Computed values

monoclinic InGaZnO₄ (IGZO) (space group P2/m, No. 10), Nᵢ defect, Ga and Zn ordered in rows, charge +1, spin 1, about Cs symmetry, nucleus: Ga with 5 O at 1.87 to 2.11 Å, 2.59 Å from the atom with the most spin | PBEsol on HSE06 geometries (remark: this charge is never the stable one) | ⁶⁹Ga quadrupole coupling constant 11.3 MHz | N↑ − N↓ in the atom's Voronoi cell 0.012 electrons
α-cristobalite SiO₂(101) slab bearing 4.9 single silanols (≡Si-OH) per square nanometer of surface, band of the O-H stretch of OH bonded to Mo (one mode per cell) at the reacting site after the step O-MoCl4* + H2O + H2O → O-MoCl3(OH)* + HCl + H2O (earlier: MoCl5 binds at O-H and loses Cl as HCl), lateral cell size 1.6 nm² | r2SCAN+rVV10 (remark: such values missed their lab check in r2SCAN+rVV10; the product may have lower forms) | wave number (harmonic) 3677 cm⁻¹ | anharmonic wavenumber ν̃_anh (Morse approximation) 3483 cm⁻¹ | harmonic wavenumber ν̃ of the deuterated analogue (D instead of H) 2675 cm⁻¹